Compound  Case  Functional  Remark  Result
the gas-phase reaction MgClI → MgCl + I  -  a collision-limit estimate on r2SCAN-D4//PBE0-D3(BJ)  not checked against measurements  upper-bound log10 k(p→∞) at 200 °C, with k in s⁻¹ -19.3; upper-bound log10 k(p→∞) at 300 °C, with k in s⁻¹ -13.1; upper-bound log10 k(p→∞) at 400 °C, with k in s⁻¹ -8.8
oxygen solute at the Σ5 (210)[001] coincidence-site-lattice symmetric tilt boundary in bcc tungsten  one solute atom per 0.90 nm²  DFT (r2SCAN)  only its sign was checked against measurements  solute-induced change in the work of separation per solute atom in the Rice-Wang model, lowest-energy site on either fracture surface (negative = embrittling) -2.36 eV; Δ(2γ_int), solute at its most stable site on either fracture surface -0.42 J m⁻²
SiHOC(CH₃)(CHC(CH₃)(O)) adsorbed on Si-terminated CoSi₂(111)  -  optB88-vdW//rev-vdW-DF2  the same calculation in rev-vdW-DF2 missed its lab check  E_form using CH₄, H₂O, SiH₄ and H₂ gases as references 3.22 eV
P21/c HfO₂ with 9.38% of the cations replaced by Sr, charge-balanced by O vacancies at 4.69% site concentration  stress-free, one quasi-random Hf29Sr3O61 cell  r2SCAN+rVV10  -  mean Born effective charge on Sr atoms 2.58 e; mean Born effective charge on Hf atoms 5.05 e; mean Born effective charge on O atoms -2.53 e
Ga dangling bond (backed by three As) with Si in place of the Ga near the interface of Al2O3 on In0.5Ga0.5As(110)  0.8 Å into the In0.5Ga0.5As from interface 2, the lower (110) face of In0.5Ga0.5As against Al2O3  TASK  one site in one model; the same calculation in HSE06 missed its lab check  Fermi level position above the In₀.₅Ga₀.₅As VBM where the stable charge state changes between +1 and 0 0.51 eV
reaction of [Ru(NO₃)(H₂O)₅]²⁺ with NO₃⁻ in water to give [Ru(NO₃)₂(H₂O)₄]⁺ and H₂O  ligand, in any protonation state: nitrate  r2SCAN-D4/SMD//B3LYP-D4 with 12 explicit outer waters  the same calculation in ωB97M-V/SMD missed its lab check; the method's mean absolute error on like measurements is 1.9 log units  decadic logarithm of the complexation constant at 25 °C -0.5
gas-phase reaction HfCpCl3 + SiH(NH2)3 → HfHCpCl2 + SiCl(NH2)3  second reactant: a molecular model of a hydride on nitride; surface modeled: silicon nitride  ωB97M-V//ωB97X-D3(BJ)  another of the model's groups binds in the highest saddle, which may lie too low  Eckart tunneling correction factor for the highest transition state at 100 °C 1; Eckart tunneling correction factor for the highest transition state at 200 °C 1; Eckart tunneling correction factor for the highest transition state at 300 °C 1; Eckart tunneling correction factor for the highest transition state at 400 °C 1
clean (010)-oriented NiSi surface (Pnma convention, b shorter than a and c)  Si atom (bonded to 3 Cl and Si; one of 2 alike) of intact adsorbed Si2Cl6, coverage 0.89 per nm²  PBEsol ΔSCF on r2SCAN+rVV10 geometries  its lab check passed, but had no case like this; the thin slab distorts; the surface is metastable, as it has a lower form; at best metastable, as a reacted form is lower  BE(Si 2p3/2) relative to the Fermi edge with single-line experimental calibration 102.88 eV; ΔE_B(Si 2p3/2) relative to the substrate line 3.11 eV
beta-gallium sesquioxide  Si_Ga, tetrahedral Ga site, charge +1, no free-carrier scattering, 1e20 defects/cm³  PBEsol (partly with r2SCAN force constants) + T-matrix and Boltzmann transport  the same calculation in r2SCAN missed its lab check on dopants that give free carriers; the longest shear waves are probably too slow  average phonon-defect scattering rate at 1 THz due to the mass difference only 0.031 ns⁻¹
Si(100)-p(2×2) (clean, buckled dimers)  surface Si atom (bonded to 3 Si, and to N of the adsorbate; 0.5 Å below the adsorbate-free surface's top heavy atom) beside intact adsorbed NH3, coverage 0.85 per nm²  HSE06 ΔSCF on r2SCAN+rVV10 geometries  -  Si 2p3/2 BE (vs. E_vac of the adsorbate-free surface, one-point calibration to experiment) 105.13 eV; ΔE_B(Si 2p3/2) relative to the substrate line 0.84 eV
amorphous InGaZnO4 (cooled at 3 K/ps)  H atom (neighbours Zn at 1.81 Å (which has 4 O), Zn at 1.94 Å (4 O); nearest O at 2.32 and 2.58 Å) with the most spin in its sphere at interstitial H (charge 0; as H on metal; nearest metals Zn at 1.8 Å, Zn at 1.9 Å, Ga at 2.5 Å, Zn at 2.8 Å and Ga at 3.2 Å)  HSE06 on r2SCAN geometries  a learned potential made the glass; the structure isn't a minimum in HSE06; this form is never the stable one in HSE06  isotropic ¹H HFCC 870 MHz; ¹H A-tensor principal value (smallest by absolute value) 869 MHz; principal hyperfine parameter A_ii of ¹H (second largest in magnitude) 870 MHz; largest-magnitude principal value of the ¹H hyperfine tensor 871 MHz
*SiHF₃ → *SiHF₂ + *F over Mo(110)  -  rev-vdW-DF2  not checked against measurements  reaction energy for separately adsorbed reactants and products -1.25 eV
4H-carborundum  Pd_C, 4H polytype, hexagonal (h) C site, charge +2, no free-carrier scattering, 1e20 defects/cm³, averaged over directions  r2SCAN + T-matrix and Boltzmann transport  this method missed its lab check on dopants that give free carriers  lattice thermal conductivity κ_L at room temperature in the mass-only approximation for defect scattering 165 W/(m·K)
amorphous mixed oxide of indium, gallium and zinc in the atomic proportions 1:4:1  O atom (bonded to 1 Ga and 3 Zn at 1.86 to 2.19 Å), defect-free, quenched sample 2  LAK on r2SCAN geometries  such values missed their lab check; a learned potential made the glass  C_Q(¹⁷O) 3.52 MHz
Si-rich antiphase boundary on (1 1 1) with displacement vector 1/2[1 0 0] in fluorite NiSi2  -  LAK + Landauer transport  the same calculation in r2SCAN missed its lab check on pure metals' clean boundaries  AR 1.09 fΩ m²; electron reflection coefficient R (mean) 37.4 %; Landauer conductance divided by cross-sectional area 0.3448 ×10¹⁵ S/m²
Ru(0001) with a quarter monolayer of atomic oxygen adsorbed at hcp hollows in a (2×2) arrangement  surface O atom (bonded to 3 Ru, and to Mo of the adsorbate; 0.1 Å above the adsorbate-free surface's top heavy atom) beside intact adsorbed MoF6, coverage 0.99 per nm²  r2SCAN+rVV10  partly dissociated, with a bond stretched by over 18%  shortest O–Ru bond 2.02 Å; O-Ru bond length (max) 2.08 Å; O–Mo bond length to the adsorbate 2.12 Å
gas-phase reaction Al(EtCp)(CH3)2 → Al(EtCp)(CH3) + CH3  -  r2SCAN+rVV10//PBE0-D3(BJ)  not checked against measurements  ΔH_298K of reaction 296.4 kJ mol⁻¹
gaseous SiCpF2⁺  singlet, rearranged, cation of: (cyclopentadienyl)difluorosilicon  ωB97X-D3(BJ)  -  ZPE 2.485 eV
OH-terminated α-Al₂O₃(0001) with a bridging-OH coverage of 15.3 per nm²  reaction O-H* + O-SiH2I* → (O)2SiH2* + HI (later ligand exchange; following O-H* + SiH2I2 → O-SiH2I* + HI; the grafted Si is bonded to one O of the surface), 1.37 nm² cell  r2SCAN+rVV10  this method missed its lab check on barriers; a lower path may exist; the products lie above the transition state; the saddle covers only part of the step  activation energy barrier (E_a) 0.67 eV
magnesium substituted for aluminum at the (101)[010] symmetrical tilt grain boundary in theta-CuAl₂  one solute atom per 0.92 nm²  DFT-PBEsol  not checked against measurements; a lower structure of the clean boundary exists  solute-induced change in the work of separation per solute atom in the Rice-Wang model, lowest-energy site on either fracture surface (negative = embrittling) -0.16 eV
gas-phase reaction Ge(allyl)2 → Ge(allyl) + allyl  -  r2SCAN-D4//PBE0-D3(BJ)  not checked against measurements  BDE_298 176.3 kJ mol⁻¹
bare Mo(110) surface versus an amorphous Si₃N₄ surface with 4.3 NH₂ per nm² and 4.3 NH per nm²  initial uptake of MoOF4 after the inhibitor aniline (100 Pa; a full layer wherever it stays), precursor at 10 Pa  transition-state theory on optB88-vdW//r2SCAN+rVV10 (no better than guessing on published processes)  r2SCAN+rVV10 missed its lab check on sticking probabilities; first steps on ideal surfaces, not a film's selectivity; one patch of a glass that a learned potential made; the limits are for a further step that takes 1 s or no time; the slab has a lower form; this approach missed its lab check on selectivity  log10 uptake-rate ratio, Mo(110) over Si₃N₄, at 250 °C (lower bound) -3.7; log10 uptake-rate ratio, Mo(110) over Si₃N₄, at 400 °C (lower bound) -6.7; log10 uptake-rate ratio, Mo(110) over Si₃N₄, at 550 °C (lower bound) -6.4; orders of magnitude by which uptake on Mo(110) is faster than on Si₃N₄ at 250 °C, upper limit 0.0; orders of magnitude by which uptake on Mo(110) is faster than on Si₃N₄ at 400 °C, upper limit -1.6; orders of magnitude by which uptake on Mo(110) is faster than on Si₃N₄ at 550 °C, upper limit -2.0
pristine (1̄11) facet of m-ZrO₂  surface Zr atom (bonded to 6 O, and to Cl of the adsorbate; 1.4 Å below the adsorbate-free surface's top heavy atom) beside intact adsorbed SiMe3Cl, coverage 0.75 per nm²  r2SCAN+rVV10  at best metastable, as a reacted form is lower  shortest Zr–O bond 2.06 Å; Zr-O bond length (max) 2.18 Å; Zr–Cl bond length to the adsorbate 2.99 Å
ZB gallium monoarsenide  Pt_Ga, net spin 2 μB at charge +1 and 3 μB at charge 0  HISS  the spin is unsure; such values missed their lab check  structural relaxation energy of the q = +1 state from the atomic positions of the q = 0 state 0.11 eV; Huang–Rhys factor on the q = +1 potential energy surface, starting from the q = 0 structure 7.1; effective vibrational quantum ħΩ at charge +1 along the generalized coordinate Q between charge states +1 and 0 14 meV; structural relaxation energy of the q = 0 state from the atomic positions of the q = +1 state 0.12 eV; Huang–Rhys factor on the q = 0 potential energy surface, starting from the q = +1 structure 7.6; effective vibrational quantum ħΩ at charge 0 along the generalized coordinate Q between charge states +1 and 0 15 meV